| Formula | Symmetry | Method | Average volume per atom [Å³/atom] |
|---|---|---|---|
| AlPtCu₄ | F-43m, #216 | PET-OMAD-S (machine-learned potential) | 12.5 |